{"formula": "a-SiO2 with an OH site density of 4.1 sites/nm²", "case": "reaction [C2F3O2]* + MoCl5 → Cl* + [C2F3O2]MoCl4 at a full inhibitor layer of CF3COOH (bound by CF3COOH + OH* → C2O2F3* + H2O; 3.4 per nm²), less one molecule per cell,, supercell area of 1.45 nm²", "xc": "optB88-vdW//r2SCAN+rVV10", "remark": "not checked against measurements; one patch of a glass that a learned potential made; the slab has a lower form", "ΔETS (vs. separated reactants) [eV]": 0.98, "ΔE‡ (from the adsorbed state) [eV]": 1.86, "reaction energy from the separated reactants to the adsorbed products [eV]": -0.33, "overall reaction energy, separated reactants to separated products [eV]": 0.21}